(20-25) twin interface in WC-type TaN
functional: PBEsol + Landauer transport
remark: the same calculation in r2SCAN missed its lab check on pure metals' clean boundaries; sensitive to the cell, as the crystal has few channels
specific resistance: 85.7 fΩ m²
average reflection probability R: 74.9 %
ballistic Landauer conductance per unit area: 0.008737 ×10¹⁵ S/m²

an antiparallel bilayer of SnS2 on GaSe in AbbA AcB stacking, sites lettered from the bottom, anions in capitals, strained to a common lattice
functional: rev-vdW-DF2
remark: not checked against measurements; sensitive to the choice of valence shells
ΔE<sub>stack</sub> w.r.t. AbbA BaC: 74.16 meV per unit cell
d<sub>int</sub> (distance between the layers' facing atomic planes): 3.770 Å

CrB-type nickel monoboride
functional: LAK
remark: not checked against measurements
ρλ along the a axis at constant λ: 14.3 ×10⁻¹⁶ Ω m²
ρλ along the b axis at constant λ: 11.1 ×10⁻¹⁶ Ω m²
resistivity–mean free path product for transport along c, constant-λ approximation: 8.78 ×10⁻¹⁶ Ω m²
orientation-averaged ρ₀λ figure of merit in the constant-mean-free-path approximation: 10.9 ×10⁻¹⁶ Ω m²

pyridine adsorbed on amorphous HfO2 with 6.7 F per nm², coverage 0.84 per nm², intact
functional: r2SCAN+rVV10
remark: one small patch, and a learned potential made the glass; the surface is metastable, as it has a lower form
substrate deformation energy E<sub>def</sub>,sub: 0.28 eV
molecular deformation energy on adsorption: 0.02 eV
interaction energy between the deformed adsorbate and the deformed surface: -1.98 eV
non-local van der Waals contribution to the adsorption energy: -0.47 eV

diamond cubic silicon, (In<sub>Si</sub> + V<sub>Si</sub>) complex, charge -2, spin 1/2, about C2h symmetry
functional: DD-PBE0 on HSE06 geometries
summed spin population Σρ(In): 0.00 electrons
summed spin population Σρ(Si): 1.00 electrons

gaseous CH2CHCHCCH2
functional: PBE0-D3(BJ)
total dipole moment: 0.25 D
highest occupied molecular orbital (HOMO) level: -6.70 eV
calculated energy gap between the HOMO and LUMO: 5.96 eV
zero-point correction: 234.8 kJ/mol
standard absolute entropy, 298 K: 307 J/(mol K)

a-SiC:H with 42 at.% H (modeled as Si<sub>40</sub>C<sub>44</sub>H<sub>60</sub>), reaction Si-C + H2 → Si-H + H-C of one molecule with one Si-C bond, at one 2.1 Å bond picked for a low product, with the attacked Si bonded to 4 C, and the leaving C to 4 Si at angles of 98°, 109° and 128° to the bond, before the molecule comes
functional: r2SCAN+rVV10
remark: the glass is a bond-switching model
partial charge of the attacked silicon from Bader analysis: 2.52 e
atoms-in-molecules (AIM) net charge of the leaving carbon: -2.63 e

ZnO:In (P6₃mc) with [In] = 8.8×10²⁰ cm⁻³ (2.08% of Zn sites), periodic array of neutral dopants, at the undoped r2SCAN lattice, no spin-orbit coupling
functional: LAK on r2SCAN geometries
remark: not checked against measurements
ε<sub>F</sub> − ε<sub>c</sub> for the undoped host with a jellium background at matched electron concentration: 1.026 eV